Within ωB97X-D3(BJ), the gas-phase ligand exchange Co(Me-amd)2 + SiH2Cl2 → Co(Me-amd)Cl + SiH2ClN(C(CH3)(NCH3))(CH3) (Me-amd: N,N'-dimethylacetamidinate) is found to have a length of the reacting Co–N bond in the first reactant of 2.03 Å, a Mayer bond order of the reacting Co-N bond in the first reactant of 1.08, a Hirshfeld partial charge on the Co atom of the first reactant of 0.37 e, a length of the silicon–chlorine bond that reacts in the second reactant of 2.04 Å, a Mayer bond index for the Si-Cl bond that reacts in the second reactant of 1.18 and a Hirshfeld charge on Si in the second reactant of 0.35 e.